Computed values

compound & symmetry & case & functional & remark & result \\
\hline
MgIn2 & I4/mmm & +4.5% uniaxial strain along [110] & MACE-MPA-0 (machine-learned potential) & - & total energy per atom referenced to zero strain 3.032 meV atom⁻¹; uniaxial stress (tension positive) 0.833 GPa \\
GeSi$_3$C$_3$Sn & P3m1 & -2% axial strain in the [0001] direction & DFT (PBEsol) & doubtful & total energy per atom referenced to zero strain 4.094 meV atom⁻¹ \\
barium sulfide & P6$_3$/mmc & shear strain of +2.25% between the [0001] and [11$\bar{2}$0] directions & DFT (r2SCAN) & - & total energy per atom referenced to zero strain 1.250 meV atom⁻¹; shearing stress 0.547 GPa \\
C20H19NO4 & P-1 & -1.2% biaxial strain in the (010) plane & PET-OMAD-S+D3(BJ) (machine-learned potential) & - & total energy per atom referenced to zero strain 0.006 meV atom⁻¹; avg. in-plane stress (+ = tension) -0.040 GPa \\
Cd$_4$Hf$_3$SnO$_{12}$ & P$\bar{1}$ & +1.5% axial strain in the [001] direction & PET-OMat-S (machine-learned potential) & - & total energy per atom referenced to zero strain 2.026 meV atom⁻¹; uniaxial stress (tension positive) 3.351 GPa \\
manganese tetraboride & Immm & shear strain of +4.5% between the [001] and [100] directions & SevenNet-l3i5 (machine-learned potential) & - & total energy per atom referenced to zero strain 7.549 meV atom⁻¹; shearing stress 7.248 GPa \\
Hf2CoCu3Al2 & P3m1 & +0.8% uniaxial strain along [11-20] & MACE-MPA-0 (machine-learned potential) & - & total energy per atom referenced to zero strain 0.542 meV atom⁻¹; uniaxial stress (tension positive) 1.449 GPa \\
α-chromium & - & shear strain of +4.5% between the [001] and [110] directions & ADP (force field) & - & total energy per atom referenced to zero strain 8.767 meV atom⁻¹; shearing stress 5.734 GPa \\
UCo$_3$ & R$\bar{3}$m & +4.5% biaxial strain in (0001), no Poisson relaxation & DFT (LDA) & doubtful & total energy per atom referenced to zero strain 82.38 meV atom⁻¹; avg. in-plane stress (+ = tension) 21.02 GPa \\
Sc$_3$InN$_4$ & Pm$\bar{3}$m & +2% biaxial strain in (001), no Poisson relaxation & LAK & - & total energy per atom referenced to zero strain 12.56 meV atom⁻¹; avg. in-plane stress (+ = tension) 8.228 GPa \\
calcium hydride & Fm$\bar{3}$m & ε$_{biax}$ = +1% in the (001) plane & LAK & - & total energy per atom referenced to zero strain 1.230 meV atom⁻¹; avg. in-plane stress (+ = tension) 1.206 GPa \\
Sc$_2$CF$_2$ & R$\bar{3}$m & shear strain of +1.5% between the [11$\bar{2}$0] and [0001] directions & SevenNet-0+D3(BJ) (machine-learned potential) & - & total energy per atom referenced to zero strain 0.462 meV atom⁻¹; shearing stress 0.755 GPa \\
CoRhNi$_{10}$ & I4/mmm & shear strain of +2.25% between the [001] and [110] directions & MACE-MPA-0 (machine-learned potential) & - & total energy per atom referenced to zero strain 2.444 meV atom⁻¹; shearing stress 3.090 GPa \\
Ge$_2$Te$_5$ & C2/m & shear strain of +5.4% between the [100] and [010] directions & optPBE-vdW & - & total energy per atom referenced to zero strain 4.090 meV atom⁻¹; shearing stress 0.710 GPa \\
Nb$_2$Co$_2$SiGe & P$\bar{4}$m2 & +1.2% axial strain in the [001] direction & MACE-MPA-0 (machine-learned potential) & - & total energy per atom referenced to zero strain 1.373 meV atom⁻¹; uniaxial stress (tension positive) 2.343 GPa \\
B$_3$N$_2$As & R32 & ε$_{biax}$ = -1.5% in the (0001) plane & rVV10 & - & total energy per atom referenced to zero strain 6.956 meV atom⁻¹; avg. in-plane stress (+ = tension) -5.710 GPa \\